At the HISS level, the (111) surface of PdIn₂ intermetallic (Fm3̄m) (d_slab = 11.0 Å) shows a vacuum work function of 4.01 eV.

At the r²SCAN level, the (001) surface of PtCuZn₃ intermetallic (C2/c) (d_slab = 4.3 Å) shows a vacuum work function of 4.58 eV.

At the LDA level, the (101) surface of Ti5Fe4Ga (P4/mmm) (5.7 Å film) shows a vacuum work function of 3.89 eV.

According to BEEF-vdW, Heusler ZrNi₂Ga(110) (Fm3̄m) (d_slab = 6.4 Å) has a vacuum work function of 4.06 eV.

According to r²SCAN, a (100) film of Ba2TaAs3 (about 13 Å thick (on the ordered crystal's own axes)) has a vacuum work function of 2.12 eV.

According to PBEsol, the (110) surface of Zr₂NbIn intermetallic (P4/mmm) (d_slab = 12.4 Å) has a vacuum work function of 4.28 eV.

According to LDA, the (100) surface of V₅Cr intermetallic (Cmmm) (d_slab = 8.3 Å) has a vacuum work function of 4.93 eV.

According to PBEsol, yttrium tetraboride(101) (P4/mbm) (d_slab = 3.5 Å) has a vacuum work function of 4.15 eV. In the lab, YB4 (phase not stated) shows a work function of 3.2 eV (1530 to 1890 K, Richardson value, powder cathode on Ta after conditioning, thermionic emission).

At the r²SCAN level, the (010) surface of La₂NiAgZn intermetallic (P2₁/m) (d_slab = 9.0 Å) shows a vacuum work function of 3.18 eV.

According to PBEsol, the (110) surface of ScAuZnAl (F-43m) (9.1 Å film) has a vacuum work function of 4.23 eV.

At the r2SCAN+D3(BJ) level, an atomically thin sheet of KOsOCl₄ (C2/m) (thickness 1 layer) shows a vacuum work function of 6.95 eV.

At the r2SCAN+rVV10 level, the (100) surface of Y₂RhNiAl intermetallic (Imm2) (d_slab = 4.1 Å) shows a vacuum work function of 3.32 eV.

According to HSE06, the (101) surface of Hf₂NiZnN (hafnium nickel zinc nitride) (P4/nmm) (d_slab = 13.0 Å) has a vacuum work function of 4.12 eV.

According to r²SCAN, the (110) surface of TiIrCoSi (titanium iridium cobalt silicide) (F4̄3m) (d_slab = 6.3 Å) (remark: not the ground state) has a vacuum work function of 4.49 eV.

According to HSE06, the (101̄0) surface of IrRh₂CoAl₄ intermetallic (R3̄m) (d_slab = 6.0 Å) (remark: doubtful) has a vacuum work function of 4.34 eV.

At the r²SCAN level, a film, in (100) orientation, of V₅GaAl₂ intermetallic (t_film ≈ 9 Å, surface ∥ parent {110}_tet) shows a vacuum work function of 4.53 eV.

At the LDA level, a film, in (100) orientation, of BaAg₂Ge₂ (barium silver germanide) (thickness ≈ 9 Å, Cu substituted for the outermost Ag) shows a vacuum work function of 3.44 eV.

According to PBEsol+D4, the (100) surface of UBiTe (uranium bismuth telluride) (P4/nmm) (d_slab = 6.5 Å) has a vacuum work function of 3.97 eV.

At the r2SCAN+rVV10+SOC level, the (100) surface of LaGaAl₃ intermetallic (I4mm) (d_slab = 10.6 Å) shows a vacuum work function of 3.82 eV.

According to r²SCAN, Sc₅Sb₄Se(100) (Immm) (d_slab = 8.1 Å) has a vacuum work function of 3.91 eV.

According to r2SCAN+SOC, Ti₂NbCN₂(110) (I4mm) (d_slab = 4.3 Å) has a vacuum work function of 2.86 eV.

According to r²SCAN, the (100) surface of RuRh₂Pt intermetallic (I4̄m2) (d_slab = 7.6 Å) has a vacuum work function of 5.23 eV.

At the vdW-DF level, the (101̄1) surface of SrOs₂O₆ (strontium osmium oxide) (P3̄1m) (d_slab = 10.2 Å) shows a vacuum work function of 4.33 eV.

At the BEEF-vdW level, In₄GeS₃(100) (I4/mmm) (d_slab = 13.9 Å) shows a vacuum work function of 4.35 eV.

At the r2SCAN+rVV10 level, the (10-10) surface of YSc3Ni4 (R-3m) (6.4 Å film) shows a vacuum work function of 3.31 eV.

At the PBEsol level, the (112̄0) surface of NaIrS₂ (sodium iridium sulfide) (P3̄m1) (d_slab = 3.6 Å) shows a vacuum work function of 4.56 eV.

At the r2SCAN+SOC level, the (001) surface of Pd₆Au₂Ag intermetallic (C2/m) (d_slab = 7.9 Å) shows a vacuum work function of 4.71 eV.

According to PBEsol, a film, in (112̄0) orientation, of CuO₂Br (ca. 9 Å thick, in the ordered crystal's own setting, outermost Cu sites occupied by Ni) has a vacuum work function of 5.72 eV.

According to r2SCAN+D3(BJ), an atomically thin sheet of VPtS₄ (vanadium platinum sulfide) (C2/m) (thickness 1 layer) has a vacuum work function of 6.25 eV.

According to HISS, the (110) surface of Mg₄Ag₅Bi intermetallic (P4/mmm) (d_slab = 9.5 Å) has a vacuum work function of 3.99 eV.

At the BEEF-vdW level, Ag₂Nb₃Se₆Te(010) (Amm2) (d_slab = 15.2 Å) shows a vacuum work function of 4.53 eV.

At the PBEsol level, the (110) surface of Ag₃Cu₇ intermetallic (P4/mmm) (d_slab = 8.0 Å) shows a vacuum work function of 4.72 eV.